Computed values

gaseous Ti(OEt)3 (name: triethoxotitanium) was studied in ωB97M-V//ωB97X-D3(BJ) (remark: not checked against measurements), where its ionisation energy (vertical) equals 6.92 eV, its adiabatic IP equals 6.59 eV, its adiabatic electron affinity (AEA) equals 0.12 eV and its vertical detachment energy of the anion equals 0.22 eV. Ag on Ga's site in beta-Ga2O3 (C2/m) (on the Ga site with 6 O neighbours at a mean 2.00 Å, net spin 2 μB at charge 0 and 1 μB at charge -1) was studied in hybrid DFT (HSE06), where its mass-weighted structural difference ΔQ = (Σ m_i ΔR_i²)^½ between charge states 0 and -1 equals 2.05 amu^½ Å and its largest single-atom relaxation between charge states 0 and -1 equals 0.26 Å. Within r2SCAN (VASP), Ta on Al's site at the intrinsic stacking fault on (111) in Al (Fm-3m) is found to have a Q_Bader(Ta), site nearest the fault plane of -0.8 e, a d_min(Ta–Al) at the site closest to the fault plane of 2.799 Å, a distance of the Ta atom from its nominal position when occupying the site nearest the fault plane of 0.08 Å, a Bader charge on Ta in the bulk-like region far from the fault of -0.9 e, a shortest Ta–Al bond length far from the fault of 2.812 Å and a distance of the Ta atom from its ideal site in the bulk-like region far from the fault of 0.00 Å. Ta–O hydrolysis (cluster: TaO(OH)2-OTaO(OH)2, model for: Ta2O5, reagent and solvent: water) (3 further explicit waters, in pure water, hydrolysis) was studied in PBE0-D3(BJ)/SMD//B3LYP-D4 (remark: this method missed its lab check; the change with temperature is unreliable; the metal has fewer neighbors than in many solids, so may react far more easily than its film; the metal may hold too few waters; ωB97M-V's barriers on metals are below measured ones; forms with a further bridge, which can be much lower, were left out), where its log10 k (Eyring, per bond, k in s⁻¹, 80 °C, pure water) equals 4.4 and its log10 k (Eyring, per bond, k in s⁻¹, 160 °C, pure water) equals 6.0. A Zn atom (bonded to 4 O; 3.15 Å from the defect) at interstitial H (charge -1; as H on metal; nearest metals Zn at 1.6 Å, Zn at 1.7 Å, Zn at 2.5 Å, Zn at 2.9 Å and Zn at 3.1 Å) in amorphous InGaZnO4 of low density (5.53 g/cm³) was studied in DFT (r2SCAN) (remark: not checked against measurements; a learned potential made the glass; usually not the lowest form at this charge; includes a lasting rearrangement of the glass; without the cell's charged background, about 0.2 eV higher per unit of positive charge; with the core hole its sign may differ), where its initial-state zinc 1s core-electron binding energy minus its mean value in the film without defects equals -0.27 eV and its Zn 1s BE shift (initial state only, same atom, defective minus pristine) equals -0.28 eV. Within HSE06 on r2SCAN geometries, an O atom (bonded to 3 Ga; 4.00 Å from the defect) at an O vacancy (charge +2; the missing O was bonded to 3 Ga and 1 Zn; nearest metals Ga at 2.1 Å, Ga at 2.3 Å, Ga at 2.8 Å, Zn at 2.9 Å and Ga at 3.1 Å) in amorphous ternary oxide containing gallium and zinc in a mole ratio of 5 to 1 (remark: such values missed their lab check; a learned potential made the glass; includes a lasting rearrangement of the glass) is found to have a ¹⁷O NMR quadrupolar coupling parameter C_Q of 5.94 MHz. gaseous ZnMe2(SMe2)⁻ (doublet, in loosely held pieces, anion of: (dimethyl sulfide)dimethylzinc) was studied in ωB97X-D3(BJ) (remark: the ion is at best metastable), where its zero-point energy equals 3.785 eV. an isolated pair of neutral Zr and Bi atoms (lowest electronic state found, spin-unrestricted) was studied in scalar-relativistic MP2 (remark: unlike r2SCAN's), where its net unpaired electron count at an internuclear distance of 2 Å equals 1. The reaction [C2H4S2]H* + MoO2Cl2 → [C2H4S2]MoO2Cl* + HCl at a full inhibitor layer of 1,2-ethanedithiol (bound by ethanedithiol + NH2* → C2H5S2* + NH3; 3.4 per nm²), less one molecule per cell, on amorphous Si3N4 with 4.3×10¹⁴ cm⁻² NH2 and 4.3×10¹⁴ cm⁻² NH (1.16 nm² cell, gas at 10 Pa) was studied in transition-state theory on HSE06-D3(BJ)//r2SCAN+rVV10 (remark: not checked against measurements; its edge-sharing tetrahedra may be unusually reactive; one patch of a glass that a learned potential made; the reference layer relaxed to a lower form; the slab has a lower form; with estimated vibrations), where its activation energy for reaction out of the adsorbed state from the Arrhenius equation at 400 °C equals 1.16 eV, its log10 of the forward rate constant from the adsorbed state (s⁻¹) at 400 °C equals 5.7, its log10 of the reverse rate constant in s⁻¹ at 400 °C equals 10.5 and its log10 of the reactive sticking probability at 400 °C equals -5.1. Within ωB97M-V//r2SCAN+rVV10, the etch step (*Ge)2(*GeCl)GeCl + HCl(g) → (*Ge)(*GeCl)GeCl2 + *GeH (HCl breaking the Ge-Ge back bond) on mono-Cl-terminated Ge(100)-(2×1) (one Cl bonded to each dimer atom) (1.28 nm² cell) (remark: r2SCAN+rVV10 missed its lab check on barriers) is found to have an intrinsic activation energy (relative to the adsorbed reactant) of 1.79 eV, an E_TS relative to the separated reactants of 1.64 eV, a reverse reaction barrier of 1.32 eV and a max_(i<j) (E_j − E_i) along the reaction path of 1.79 eV. Within optB88-vdW//rev-vdW-DF2, an adlayer of EtCp on Ir(211) (1.09 nm² cell) (remark: not checked against measurements; a forced packing, past saturation) is found to have an average formation energy per adsorbate at a coverage of 3.7 nm⁻², relative to gas-phase CH4 and H2 of 5.40 eV. Within ωB97M(2)//PBE0-D3(BJ), the gas-phase reaction IrCp(chd) + H2 → IrH(chd) + CpH (chd: 1,3-cyclohexadiene) (remark: not checked against measurements; the saddle lies below the separated products; oxidative addition wasn't searched) is found to have a ΔH‡ (298 K), one step, relative to separated reactants of 162.1 kJ/mol. one H sitting in an O vacancy of amorphous Ga-Zn oxide having Ga:Zn = 1:1 (mean over 5 sites with 1 Ga + 3 Zn around the site, Fermi level at the conduction band minimum, against ½O2 and ½H2) was studied in hybrid DFT (HSE06) (remark: a learned potential made the glass; not checked against measurements), where its E^f (q = +1) equals 3.85 eV. [SnCl2(OH)2(H2O)2](aq) + H⁺(aq) + Cl⁻(aq) = [SnCl3(OH)(H2O)2](aq) + H2O was studied in r2SCAN-D4/SMD//B3LYP-D4 with 12 explicit outer waters (remark: not checked against measurements, and ωB97M-V/SMD's mean absolute error on binding constants is 1.8 log units), where its decimal logarithm of the equilibrium constant K at 25 °C equals 2.1. Within r2SCAN+rVV10, (benzene)(1,3-cyclohexadiene)ruthenium adsorbed on Ru(0001), with a quarter layer of O in hcp hollows (2×2) (coverage 0.99 per nm², intact) is found to have a shortest adsorbate–surface C–Ru distance of 2.40 Å, a shortest adsorbate–surface H–Ru distance of 1.91 Å, a largest-magnitude change in C-H bond length on adsorption (signed) of 0.061 Å, a largest-magnitude change in Ru-C bond length on adsorption (signed) of 0.049 Å and a largest change in C–C bond distance upon adsorption of 0.018 Å. A Zn atom (bonded to 4 O; 3.12 Å from the defect) at an O vacancy (charge +2; the missing O was bonded to 1 In and 3 Zn; nearest metals In at 2.0 Å, Zn at 2.4 Å, Zn at 2.4 Å, Zn at 2.5 Å and Zn at 3.1 Å) in amorphous mixed oxide of indium, gallium and zinc in the atomic proportions 1:1:4 was studied in DFT (r2SCAN) (remark: such values missed their lab check; a learned potential made the glass), where its ⁶⁷Zn NMR quadrupolar coupling parameter C_Q equals 18.1 MHz and its EFG asymmetry parameter η equals 0.68. Within transition-state theory on optB88-vdW//r2SCAN+rVV10, the reaction [C5H4N]* + Mo(NtBu)2(NMe2)2 → NMe2* + [C5H4N]Mo(NtBu)2(NMe2)* (Mo(NtBu)2(NMe2)2 = bis(tert-butylimido)bis(dimethylamido)molybdenum) at a full inhibitor layer of pyridine (bound by pyridine → C5H4N* + ½ H2; 4.6 per nm²), less one molecule per cell, on bare Mo(110) (1.54 nm² cell, gas at 10 Pa) (remark: not checked against measurements; from a constrained structure, not a true saddle; its electronic state is in doubt; the product can fall back, so it assumes a further step that takes 1 s; with estimated vibrations) is found to have a log10(net TOF / s⁻¹) at 150 °C, without competing reactions of -32.2, a log10(net TOF / s⁻¹) at 250 °C, without competing reactions of -29.8 and a log10(net TOF / s⁻¹) at 350 °C, without competing reactions of -28.1. a twofold-coordinated N with a dangling bond (bonded to two Si) near Si3N4/GaN interfaces on polar GaN faces (3.3 Å into the amorphous Si3N4 from interface 2, the N face, (000-1), of GaN against Si3N4, total charge 0, reaction: N• + H2 → N-H + H) was studied in DFT (r2SCAN) (remark: one path at one site in one model; the released atom ends up bonded, not free; not checked against measurements), where its IS energy referenced to the separated reactants, neutral dangling bond and gas-phase H2 equals 0.33 eV and its reaction energy for infinitely separated reactants and products equals 0.41 eV. The reaction MoCl5 → MoCl4* + Cl* at a full inhibitor layer of aniline (bound by aniline → C6H6N* + H*; 4.5 per nm²), less one molecule per cell, on bare C54-TiSi2(001) (1.57 nm² cell, gas at 10 Pa) was studied in transition-state theory on rev-vdW-DF2//r2SCAN+rVV10 (remark: not checked against measurements; from a constrained structure, not a true saddle; the inhibitors move aside, over an unknown barrier; the slab has a lower form; with estimated vibrations), where its log10 of the site-normalised forward rate (s⁻¹) at 400 °C, reverse step neglected equals 4.1. Within PBE0-D3(BJ), the gas-phase reaction Pt(vtms)(CO)3 → Pt(vtms)(CO)2 + CO (vtms: vinyltrimethylsilane) (remark: not checked against measurements) is found to have a bond dissociation enthalpy at 298 K of 20.6 kJ/mol and an entropy change of the reaction at 298 K and 1 bar of 143 J/(mol K). Within hybrid DFT (HSE06), Ti on Zr's site in free-standing monolayer 1T-ZrS2 (remark: such values missed their lab check) is found to have a (0/−) thermodynamic transition level above the valence band edge of 1.71 eV, a (0/−) thermodynamic transition level below the conduction band edge of 0.34 eV and a (0/-1) transition level referenced to vacuum of -5.39 eV. the reaction of the HF2⁻ anion with Si(NH2)3–N(CH3)SiH3 (model compound for SiCN) that cleaves the Si–N linkage in water (3 further explicit waters, etchant at 1 mol/L, associative path) was studied in LC-ωPBE-D3(BJ)/SMD//B3LYP-D4 (remark: this method missed its lab check; in ωB97M-V/SMD it lies below a neighboring minimum, so is no barrier from that side), where its TS2 free energy referenced to the free reactants (H-transfer step, T = 25 °C) equals 37.8 kJ/mol and its Gibbs free energy change at 25 °C from the isolated reactants to the third transition state (transfer of hydrogen) equals 41.0 kJ/mol. Within DFT (r2SCAN), substitutional F on the O site in amorphous In-Ga-O (In:Ga = 1:2) (at an O site originally bonded to Ga at 1.78 Å, In at 2.05 Å, In at 2.12 Å) (remark: a learned potential made the glass; not checked against measurements; one site in one model; in a larger cell the conduction band may take its electrons; includes a lasting rearrangement of the glass) is found to have a (+/−) thermodynamic transition level below the conduction band edge of -0.54 eV. Within ωB97X-D3(BJ), the gas-phase abstraction Pt(MeCp)(CH3)3 + CH3 → Pt(MeCp)(CH2)(CH3)2 + CH4 is found to have a Hirshfeld stockholder charge on the first product's platinum atom of 0.49 e, a new C–H bond length in the second product of 1.10 Å, a BO_Mayer(C–H) of the new bond in product 2 of 1.00 and a q_Hirshfeld(C) in product 2 of -0.17 e. the dipolar dissociation (DD) channel e⁻ + GeCl2 → Cl⁻ + [GeCl]⁺ + e⁻ (gas phase) was studied in r2SCAN-D4//ωB97X-D3(BJ) (remark: not checked against measurements), where its reaction threshold energy from thermochemistry at 0 K equals 8.03 eV. Within hybrid DFT (HSE06), a Va(Mg) center in rocksalt magnesia (charge +2, spin 2, about D4h symmetry, nucleus: O with 5 Mg at 2.13 to 2.25 Å, with the most spin, mean of 4 alike) (remark: HSE06, which gave the structure, may spread the hole too far) is found to have a p-orbital spin population in the atom's PAW sphere of 0.616 electrons. self-trapped holes (a peroxide at charge +2) in amorphous In-Zn oxide (In:Zn = 1:1) (on atoms within a few Å of an O site at the top of the valence band, originally bonded to Zn at 2.00 Å, In at 2.09 Å, Zn at 2.09 Å, In at 2.17 Å) was studied in hybrid DFT (HSE06) (remark: a learned potential made the glass; not checked against measurements, and a related check on crystals missed; one site in one model), where its (2+/0) thermodynamic transition level below the conduction band edge equals 0.91 eV and its (2+/0) thermodynamic transition level above the valence band edge equals 0.98 eV. surface decomposition of CH2CH* to C2H2* + H* on the Si termination of CoSi2(111) was studied in optB88-vdW//rev-vdW-DF2 (remark: the same calculation in rev-vdW-DF2 missed its lab check), where its activation energy (E_a) relative to the adsorbed reactant state equals 1.10 eV. gaseous PtO(OH)2⁺ (doublet, cation of: dihydroxooxoplatinum) was studied in ωB97X-D3(BJ), where its Hirshfeld atomic charge of Pt equals 0.92 e, its Hirshfeld charge on the terminal O atom bonded to the central Pt equals -0.03 e, its q_Hirshfeld per OH ligand equals 0.05 e, its Hirshfeld spin population ρ_spin(Pt) equals 0.31, its spin population (Hirshfeld) of the terminal oxygen attached to the central platinum equals 0.73 and its Hirshfeld spin population per hydroxo ligand equals -0.02. Mg on Si's site next to N on O's site in α-quartz SiO2 (P3221) (charge -1, spin 1, about C1 symmetry, nucleus: O with 2 Si at 1.60 to 1.61 Å, 2.7 Å from the atom with the most spin) was studied in r2SCAN on HSE06 geometries (remark: in a test radical the isotropic part was over 25% off the all-electron value), where its ¹⁷O isotropic hyperfine coupling constant equals -6.35 MHz and its anisotropic ¹⁷O hyperfine coupling constant b (A∥ = a + 2b) equals -2.06 MHz. an isolated system of one neutral silicon atom and one neutral iron atom (lowest electronic state found, relative to the separate atoms) was studied in scalar-relativistic r2SCAN (remark: not checked against measurements), where its interatomic potential energy U(r) at r = 0.2 Å equals 7001.4 eV, its interatomic potential energy U(r) at r = 0.25 Å equals 4477.8 eV, its interatomic potential energy U(r) at r = 0.3 Å equals 2936.2 eV, its interatomic potential energy U(r) at r = 0.35 Å equals 1981.4 eV, its interatomic potential energy U(r) at r = 0.4 Å equals 1385.1 eV and its interatomic potential energy U(r) at r = 0.45 Å equals 998.3 eV. Within r2SCAN + Landauer transport, the (21-31) twin grain boundary in AlB2-structured TiB2 (remark: this method missed its lab check on pure metals' clean boundaries) is found to have an AR_↑ of 7.45 fΩ m² and a spin-down areal resistance of 10.9 fΩ m².